Calculated properties

Within optB86b-vdW on r2SCAN geometries, Si-site Au in orthorhombic nickel monosilicide in No. 62 (remark: not checked against measurements) is found to have a solution energy (against bulk Au and bulk Si) of 1.48 eV.

An In atom (bonded to 5 O; 2.80 Å from the defect) at interstitial H (charge -1; as a hydroxyl; nearest metals Zn at 2.5 Å, In at 2.7 Å, In at 2.8 Å, Ga at 2.9 Å and Zn at 2.9 Å) in amorphous multicomponent oxide with In, Ga and Zn cations in a mole ratio of 2:2:1 was studied in r2SCAN (remark: such values missed their lab check, which had only other elements; a learned potential made the glass; it may ionize in a larger cell; metals trap two of the electrons, and in HSE06 such forms are almost never as stable as charge +1; includes a lasting rearrangement of the glass), where its quadrupole coupling C_Q of ¹¹⁵In equals 198 MHz and its field-gradient asymmetry η equals 0.89.